H interstitial in amorphous In-Zn-O (In:Zn = 2:1) (q = -1, d(H–In) = 1.92, 1.97, 2.22 Å, shortest d(H–O) = 2.66 Å) was studied in DFT (r2SCAN) (remark: a learned potential made the glass; this method's wavenumbers just missed their lab check), where its ω_max of H (harmonic) equals 1474 cm^-1 and its Bader charge of the hydrogen atom equals -0.50 e.

Within r²SCAN+rVV10, an unsupported (001) nanosheet comprising 8 cationic layers of t-ZrO2 (P42/nmc) (2 adsorbed H2O per face per 26 Å² surface unit cell, indices based on a 3.6 × 3.6 × 5.2 Å unit cell) (remark: not checked against measurements; it may have no barrier to the lower form; only metastable) is found to have an average cation Bader charge in cation layer 1 from the surface (averaged over both surfaces) of 2.71 e, an average cation Bader charge in cation layer 2 from the surface (averaged over both surfaces) of 2.69 e, an average cation Bader charge in cation layer 3 from the surface (averaged over both surfaces) of 2.69 e and an average cation Bader charge in cation layer 4 from the surface (averaged over both surfaces) of 2.69 e.

Within ωB97M-V//r²SCAN+rVV10, the reaction O-H* + HfCp2Me2 → O-Hf(C5H5)2Me* + CH4 (HfCp2Me2 = bis(cyclopentadienyl)dimethylhafnium) at a full inhibitor layer of acetylacetone (enol) (bound by Hacac + OH* → C5H7O2* + H2O; 3.3 per nm²) on amorphous HfO2 with 6.7 OH per 100 Å² of surface (in-plane cell area 1.19 nm²) (remark: not checked against measurements; a spectator ligand has slipped on or left its metal; a surface atom is drawn up, over an unknown barrier; one patch of a glass that a learned potential made) is found to have an E(adsorbed products) − E(separated reactants) of 0.28 eV.

An In atom (bonded to 5 O at 2.07 to 2.28 Å) in amorphous indium gallium zinc oxide with an atomic ratio of In:Ga:Zn = 4:2:3 (defect-free quenched configuration #2) was studied in HSE06 on r²SCAN geometries (remark: such values missed their lab check, which had only other elements; a learned potential made the glass), where its ¹¹⁵In quadrupolar coupling constant C_Q equals -307 MHz.

an O vacancy near the interface of Al2O3 on GaN(0001) (2.7 Å into the amorphous Al2O3 from interface 1, the Ga face, (0001), of GaN against Al2O3, at a site bonded to 3 Al) was studied in DFT (r2SCAN) (remark: one site in one model; shallow levels aren't counted; includes a wider rearrangement of the stack; a lower structure may be missing), where its lowest-energy charge state over the entire GaN bandgap equals 2 e.

Within r²SCAN (VASP), substitutional C on the Si site at the (5,3) triple Shockley stacking fault on the (0001) plane in SiC (space group P63mc) (polytype 4H, Zhdanov numbers along the outward normal of the Si face, net charge 0) is found to have a Bader charge of C at the site nearest the fault plane of 0.1 e, a minimum C–C separation at the site nearest the fault of 1.681 Å, an off-center displacement of C at the site closest to the fault plane of 0.00 Å, a Bader charge of C far from the fault of 0.1 e, a d_min(C–C) far from the fault of 1.677 Å and an off-center displacement of C far from the fault of 0.01 Å.

one phosphorus atom substituting for nickel in the uppermost plane of the nickel-terminated (100) face of delta-Ni2Si (axis convention b < a < c) was studied in RPBE on rescaled rev-vdW-DF2 geometries (remark: the same calculation in rev-vdW-DF2 missed its lab check on pure metals; metastable, as the impurity lies lower away from the site), where its segregation energy ΔE_seg referenced to a like site 4.4 Å beneath the surface (negative values favour this site) equals -2.31 eV.

Within PBEsol + Landauer transport, Ti substitutionals on Si sites at the (101) TB in C54 TiSi2 (solute coverage 1.24 nm⁻², axes a < b < c) (remark: the same calculation in r2SCAN missed its lab check on pure metals' clean boundaries; may not be converged) is found to have a segregation-induced change in GB specific resistance of 0.491 fΩ m², a RA of 1.46 fΩ m², an average electron reflection coefficient of 48.4 % and a Landauer conductance per unit area of 0.3315 ×10¹⁵ S/m².

Zn/Hf co-substituted wurtzite Al0.75Sc0.25N with cation-site fractions of 8.33% Zn and 8.33% Hf (zero stress, one Al28Sc12Hf4Zn4N48 special quasirandom structure (SQS)) was studied in r²SCAN+rVV10, where its static dielectric tensor component ε_11 = ε_22 at constant strain (3 ∥ c) equals 9.80 and its static dielectric constant along c at fixed strain equals 13.87.

Within optB86b-vdW on r²SCAN geometries, Ta diffusion by exchange with a vacancy in NiAl (space group Pm-3m) (on the Ni sublattice, in a pair with one Ni vacancy) (remark: the same calculation in r2SCAN missed its lab check; an upper bound) is found to have an extrinsic diffusion activation energy (fixed vacancy concentration) of 2.32 eV.

Within RPBE//rev-vdW-DF2, SiH3 adsorbed on the Cu(111) surface (remark: the same calculation in rev-vdW-DF2 missed its lab check) is found to have a ΔE_form (ref. SiH4(g) and H2(g)) of -0.03 eV.

Within RPBE//rev-vdW-DF2, CN adsorbed on Ni/Si-terminated NiSi(111) (remark: the same calculation in rev-vdW-DF2 missed its lab check) is found to have a formation energy (gas-phase references: CH4, NH3, H2) of 2.52 eV.

The reaction C-H* + RuO4 → C-(RuO4·H)* at a full inhibitor layer of HCOOH (bound by HCOOH + OH* → CHO2* + H2O; 1.4 per nm²), less one molecule per cell, on model SiOCH: methylated a-SiO2, 2.8 Si-CH3 nm⁻², 1.4 OH nm⁻² (cell footprint 1.45 nm², gas pressure set to 10 Pa) was studied in transition-state theory on r²SCAN+rVV10 (remark: not checked against measurements; one patch of a glass that a learned potential made; the slab may have a lower form; with estimated vibrations), where its log10 A (s⁻¹), reaction from the adsorbed state, 250 °C equals 11.4 and its log10(k/s⁻¹) from the adsorbed state at 250 °C equals -0.5.

(dimethylamino)trimethylsilane adsorbed on bare Ru(0001) (1.01 nm² cell) was studied in r²SCAN+rVV10, where its shortest distance from the molecule's N to the surface's Ru equals 2.35 Å, its percentage elongation of the most stretched Si-N bond of the adsorbate equals 5 % and its sum of the Bader net atomic charges over the adsorbed molecule equals 0.03 e.

the gas-phase dissociation ZnMe(iPr) → Zn(iPr) + CH3 was studied in r²SCAN-D4//ωB97X-D3(BJ) (remark: not checked against measurements), where its energy required to break the bond at T = 0 K equals 2.77 eV.

Within r²SCAN with half a core hole, an O atom (neighbours Ga at 1.94 Å (which has 5 O), Ga at 1.99 Å (5 O), In at 2.24 Å (5 O), In at 2.30 Å (6 O); 1.74 Å from the defect) at an O vacancy (charge +2; the missing O was bonded to 3 Ga; nearest metals Ga at 1.7 Å, Ga at 2.1 Å, Ga at 2.7 Å, Ga at 2.7 Å and In at 3.3 Å) in a-InGaZnO4 model prepared by cooling at 3 K/ps (broadening width 1 eV, energies corrected to reproduce the experimental peak in ZnO) (remark: such values missed their lab check; a learned potential made the glass; includes a lasting rearrangement of the glass) is found to have a rising-edge energy at 0.25 Mb in the O K-edge absorption spectrum of 532.10 eV, an O K-edge XAS intensity-weighted average energy (IWAE, 528–548 eV) of 539.09 eV, an O K-edge NEXAFS peak position (1st of 2) of 534.0 eV and an O K-edge absorption peak energy (2nd of 2 peaks) of 540.9 eV.

XeF2 on O-terminated TiN(111), with 1 ML O in the next-layer N sites and 1/3 of the O atoms capped by H (coverage 1.08 per nm², reacted: split into Xe (unbound) and 2 × F (on Ti), 2 Xe-F bonds opened) was studied in r²SCAN+rVV10 (remark: an idealized termination), where its shortest adsorbate–surface F–Ti distance equals 1.80 Å and its shortest O-H···F hydrogen bond length, from surface H to acceptor F equals 1.83 Å.

Within r²SCAN on HSE06 geometries, Sb substituting for Ga (SbGa) in GaN (spin-1/2 defect with charge +1 in a roughly C_3v configuration) is found to have a net spin magnetization summed over all Ga sites of 0.06 electrons, a net spin magnetization summed over all N sites of 0.74 electrons and a net spin magnetization summed over all Sb sites of 0.19 electrons.

A surface O atom (bonded to 5 Al; 2.2 Å below the adsorbate-free surface's top heavy atom; one of 2 alike) beside reacted HCOOH (split into CHO2 (on Al) and H (on O)) on clean α-Al2O3(0001) (adsorbed at an areal density of 0.73/nm²) was studied in r²SCAN ΔSCF on r²SCAN+rVV10 geometries (remark: other products may be lower), where its O 1s binding energy (referenced to the vacuum level of the adsorbate-free surface, calibrated to one measured line) equals 535.68 eV, its O 1s binding energy shift relative to the substrate peak equals 0.35 eV, its O 1s core-level shift excluding final-state screening, relative to the same line of the substrate equals 0.37 eV and its final-state component of the O 1s CLS (referenced to the substrate line) equals -0.02 eV.

Within rev-vdW-DF2, splitting of chemisorbed C2H6 into adsorbed C2H5 and a hydrogen adatom on Al-terminated θ-CuAl2(001) is found to have a breaking C-H bond distance at the TS of 1.50 Å, a ν‡ (magnitude of the imaginary frequency, fixed slab) of 1331 cm^-1, a Q_ads^TS (Bader, net) of -0.86 e and a ZPE correction to the forward barrier of -0.16 eV.

Si-N bond breaking by aqueous NH4⁺/HF2⁻ etchant in the Si nitride model cluster Si(NH2)3-NHSiH3 (explicit solvation by 3 extra waters, 1 molar etchant in preassociated form, associative channel) was studied in LC-ωPBE-D3(BJ)/SMD//B3LYP-D4 (remark: this method missed its lab check; the change with temperature is unreliable; probably overstates the barrier, as another protonated group would leave first; ωB97M-V's Si-N barriers are far below those from measured etch rates), where its lg(k/s⁻¹) per bond from Eyring theory at 80 °C and c(preassociated etchant) = 1 mol/L equals 6.7.

Within rev-vdW-DF2, β-Si3N4 (remark: not checked against measurements; has imaginary modes) is found to have an enthalpy of formation at 298 K from solid Si and N2 gas at 1 bar (harmonic approximation) of -1.164 eV per atom.

the gas-phase oxidative addition WCp2 + HCl → WHCp2Cl was studied in ωB97X-D3(BJ), where its Hirshfeld charge of W in the first reactant equals 0.20 e, its R_Cl–H (reacting bond in reactant 2) equals 1.28 Å, its MBO(Cl–H) for the reacting bond in the second reactant equals 0.99 and its charge on the chlorine centre in the second reactant by Hirshfeld partitioning equals -0.13 e.

Within PBEsol on r²SCAN geometries, interstitial N (1.7 Å into the monoclinic HfO2(010) from the electrode's outer plane; nearest its centre are N at 0.0 Å, Ti at 1.9 Å and Ti at 1.9 Å) in a stack of metal-insulator-metal stack of monoclinic (010) HfO2 with (001) TiN electrodes and an additional oxygen dose of 3.7 × 10¹⁴ atoms/cm² (remark: atoms' shifts narrowly missed their lab check; one small model of the interface; includes a wider rearrangement of the stack) is found to have a defect-induced initial-state Ti 2p binding-energy shift for one atom 1.9 Å from the defect center (lower-valued of 2 site types at that distance) of -0.18 eV, an initial-state contribution to the defect-induced Ti 2p binding-energy shift ΔE_B of an individual atom 1.9 Å from the defect center (algebraically higher of 2 distinct shifts at that distance) of 0.02 eV, a change in initial-state Hf 4f binding energy caused by the defect at one atom 2.0 Å from its centre of -0.88 eV, a change in initial-state O 1s binding energy caused by the defect at one atom 2.4 Å from its centre of -0.39 eV, a change in N 1s binding energy on introducing the defect (initial-state model, 2-atom average at 2.5 Å from the defect centre) of -0.26 eV and a change in initial-state O 1s binding energy caused by the defect at one atom 2.5 Å from its centre of -0.12 eV.

Within a collision-limit estimate on ωB97M(2)//PBE0-D3(BJ), the gas-phase reaction Sn(NMe2)4 → Sn(NMe2)3 + NMe2 (remark: not checked against measurements) is found to have an upper bound on log10(k∞/s⁻¹) at 200 °C of -6.3, an upper bound on log10(k∞/s⁻¹) at 300 °C of -1.6 and an upper bound on log10(k∞/s⁻¹) at 400 °C of 1.7.

Mo (space group Im-3m) (shear plane (110), shear direction [001], remaining stresses zero) was studied in DFT (r2SCAN), where its strain energy at 1.4% shear strain equals 1.0 meV per atom, its strain energy at 3.5% shear strain equals 6.1 meV per atom, its strain energy at 7% shear strain equals 24.8 meV per atom, its strain energy at 10.5% shear strain equals 55.4 meV per atom, its strain energy at 14% shear strain equals 96.8 meV per atom and its strain energy at 17.5% shear strain equals 147.7 meV per atom.

Within ωB97X-D3(BJ), gaseous GeH2(SiH3) (name: dihydrido(silyl)germanium) is found to have a distance from central Ge to ligand H of 1.538 Å, an interatomic distance d(Ge-Si) of 2.356 Å, a θ_H-Ge-H of 109 ° and an angle H-Ge-Si of 114 °.

Within r²SCAN+rVV10, the reaction Si-N + H2O → Si-OH + H-N of one molecule with one Si-N bond in Si28B24N54C8H10 model of amorphous SiBCN with 8 at.% hydrogen (at one 1.74 Å bond picked as typical, with the attacked Si bonded to 4 N, and the leaving N to 1 B and 2 Si at angles of 116° and 121° to the bond, with the molecule beside it, before it reacts) (remark: the glass is a bond-switching model; other bonds change too) is found to have a Bader charge on Si at the site of attack of 3.12 e, a QTAIM charge of the leaving N atom of -2.29 e, a QTAIM charge of the molecule's O atom of -1.33 e and a Bader charge q(H) of the transferred atom of 0.62 e.

the reaction Al(CH3)I2* → Al(CH3)I* + I* on Al-terminated γ-TiAl(110) was studied in r²SCAN+rVV10//rev-vdW-DF2 (remark: the same calculation in rev-vdW-DF2 missed its lab check; the slab's lower magnetic state isn't used), where its reaction barrier measured from the adsorbed reactant equals 0.02 eV and its apparent activation barrier, referenced to the gas-phase reactant equals -2.00 eV.

hcp Ti (10-11)[1-210] symmetric tilt grain boundary containing Cd (on the most open Ti site of the GB, 1 solute/0.78 nm²) was studied in DFT (r2SCAN) (remark: this method missed its lab check), where its ΔE_seg (bulk Ti substitutional reference, negative = exothermic segregation) equals -0.08 eV.

dissociative electron attachment to gas-phase Nb(SH)5 producing Nb(SH)4⁻ and SH was studied in B2GP-PLYP-D3(BJ)//ωB97X-D3(BJ) (remark: not checked against measurements; a ground state's spin is unsure), where its E_th (thermochemical, 0 K) equals 0.52 eV.

A vacancy of B next to a vacancy of N in BN (space group F-43m) (charge +2, spin 1, about C3v symmetry, nucleus: N with 4 B at 1.56 to 1.58 Å, 2.47 Å from the atom with the most spin, mean of 6 alike) was studied in PBEsol on HSE06 geometries, where its a_iso(¹⁴N) equals 2.43 MHz, its dipolar hyperfine coupling T of ¹⁴N (A∥ = A_iso + 2T) equals 1.22 MHz, its ¹⁴N quadrupole coupling constant e²qQ/h equals 0.30 MHz and its atomic spin population (Voronoi partitioning) equals 0.038 electrons.